Calculated properties

Q: What does PBEsol give for PdZrGe in No. 62?
A: The compression modulus is 167 GPa.

Task: estimate the revTPSS result for MoKCs2Br6 in No. 225 (remark: doubtful).
Answer: electron effective mass m* 1.85 m_0

Q: What does HSE06+D3(BJ) give for a 2D sheet of In4S3Se3 in No. 6 (2L) (remark: doubtful)?
A: The ionization energy is 4.31 eV.

Q: What does WC give for Ag incorporated on the Zn sublattice (Ag_Zn) (site 1 of 3) in Zn5Mg2O7 in No. 12 (substitution level 1/15)?
A: The theoretical widest band gap in the vicinity of the Fermi level is 0.593 eV and the theoretical HOMO-LUMO energy gap ΔEHL is 0.173 eV.

Q: What does LDA give for Ge incorporated on the Si sublattice (Ge_Si) in SnZn2SiP4 in No. 82 (substitution level 1/5)?
A: The theoretical widest band gap in the vicinity of the Fermi level is 1.202 eV and the theoretical HOMO-LUMO energy gap ΔEHL is 1.202 eV.

Task: estimate the PBEsol result for the (110) surface of RhCu4Al5 in P4/m (4.6 Å film).
Answer: average DOS within approximately ±0.2 eV of the Fermi level 0.468 states/eV per atom

Q: What does r²SCAN+rVV10 give for a neutral Ta vacancy (site 4 of 4) in Ta4WTe10 in Cm (45-atom cell)?
A: The average outward displacement of the defect's nearest neighbors is -0.051 Å and the maximum displacement of a host atom from its unrelaxed position is 0.103 Å.

Task: estimate the r²SCAN+rVV10 result for a (001)-oriented MgCaGe surface in No. 62 (d_slab = 12.4 Å).
Answer: theoretical band gap 0.19 eV

Task: estimate the PBEsol result for a (010)-oriented TaSrBa2O6 surface in No. 12 (d_slab = 9.1 Å).
Answer: surface energy γ 0.95 J m⁻²

Task: estimate the r2SCAN result for Sb substituting for Se in a sheet of Sn2S3Se (1 in 6).
Answer: net magnetic moment of the simulation cell (spin only) 1 μB and largest atomic spin magnetic moment 0.354 μB

Task: estimate the r²SCAN+SOC result for a neutral Pt-site vacancy (V_Pt) (site 2 of 4) in Ga2Pt9Y in No. 123 (24-atom host supercell).
Answer: average DOS within approximately ±0.4 eV of the Fermi level 0.577 states/eV per atom

Q: What does HSE06 give for W3S2Se4 in P-6m2?
A: The theoretical band gap is 1.10 eV.

Q: What does GAM give for a neutral O self-interstitial (O_i) in Ti3TaSr4O12 in No. 229 (40-atom host supercell)?
A: The average DOS within approximately ±0.4 eV of the Fermi level is 0.050 states/eV per atom.

Task: estimate the MS-B86bl result for a neutral H interstitial in Ti2Si3 in Fmmm (30-atom cell).
Answer: average DOS within approximately ±0.4 eV of the Fermi level 0.344 states/eV per atom

Task: estimate the PBEsol result for Ca substituting for Y (14-fold site) in Y5Ir3 in P63/mcm (1 in 20).
Answer: average DOS within approximately ±0.4 eV of the Fermi level 0.667 states/eV per atom

Task: estimate the PBEsol result for Sb incorporated on the Te sublattice (Sb_Te) (site 2 of 3) in ZnCd2Mg3Te6 in No. 115 (substitution level 1/24).
Answer: substitution energy E_sub 1.88 eV